Simulation summary

Crystal & System & Theory & Remark & Result \\
\hline
oxygen vacancy near the HfSiO₄/Si(001) interface & d = 2.7 Å into a-HfSiO₄ from interface #1, Si(001) (upper face)/HfSiO₄, site CN = 2 (Hf) + 1 (Si) & r2SCAN & one site in one model; a metastable level in HSE06; includes a wider rearrangement of the stack; the same calculation in HSE06 missed its lab check & +1/0 CTL with respect to the VBM of Si 0.19 eV \\
Si vacancy near the interface of nitrided SiO2 on Si(110) & 2.7 Å from interface 1 into the Si, bonded to 4 Si atoms & TASK & one site in one model; one charge is only metastable; a nearby site is lower; a lower state of another sort isn't counted; the same calculation in HSE06 missed its lab check & -1/-2 CTL with respect to the VBM of Si 1.03 eV \\